Q: What does r2SCAN+SOC give for K₃ZnMn₂F₉ (No. 164)?
A: The magnetocrystalline anisotropy K is -0.035 MJ/m³ and the magnetocrystalline anisotropy energy is -0.023 meV per magnetic atom.

Q: What does r2SCAN+rVV10 give for RhAuBi₄ (No. 123)?
A: The K0 is 86 GPa.